{"formula": "amorphous In-Ga-Zn oxide (In:Ga:Zn = 2:3:1)", "case": "Ga atom (bonded to 4 O; 2.06 Å from the defect) at an O vacancy (charge 0; the missing O was bonded to 1 In and 2 Ga; nearest metals In at 1.6 Å, Ga at 1.8 Å, Ga at 2.1 Å, In at 2.9 Å and In at 3.6 Å)", "xc": "LAK on r2SCAN geometries", "remark": "such values missed their lab check; a learned potential made the glass", "C_Q(⁷¹Ga) [MHz]": -22.4}
{"formula": "amorphous InGaZnO_x (In/Ga/Zn molar ratio 1/4/1)", "case": "Ga atom (neighbours O at 1.81, 1.86 and 1.87 Å; H at 1.63 Å; nearest metal Ga at 2.95 Å; 1.63 Å from the defect) at an O vacancy holding one H (charge +1; as H on metal; the missing O was bonded to 3 Ga and 1 Zn; nearest metals Ga at 1.8 Å, Ga at 2.0 Å, Ga at 2.4 Å, Zn at 2.6 Å and Ga at 3.6 Å)", "xc": "LAK on r2SCAN geometries", "remark": "such values missed their lab check; a learned potential made the glass", "C_Q(⁷¹Ga) [MHz]": -18.3, "asymmetry parameter η of the electric field gradient tensor": 0.66}
{"formula": "amorphous indium gallium oxide with an atomic In:Ga ratio of 1:2", "case": "Ga atom (bonded to 5 O; 3.30 Å from the defect) at an O vacancy (charge +2; the missing O was bonded to 3 Ga; nearest metals Ga at 2.1 Å, Ga at 2.4 Å, Ga at 2.5 Å, In at 3.2 Å and Ga at 3.3 Å)", "xc": "LAK on r2SCAN geometries", "remark": "such values missed their lab check; a learned potential made the glass", "C_Q(⁷¹Ga) [MHz]": 15.6}
{"formula": "Ga2O3 in the amorphous state", "case": "Ga atom (bonded to 4 O; to 5 O without the defect; 2.05 Å from the defect) at an O vacancy (charge 0; the missing O was bonded to 3 Ga; nearest metals Ga at 1.5 Å, Ga at 1.6 Å, Ga at 2.1 Å, Ga at 3.2 Å and Ga at 3.4 Å)", "xc": "LAK on r2SCAN geometries", "remark": "such values missed their lab check; a learned potential made the glass", "C_Q(⁷¹Ga) [MHz]": 25.6}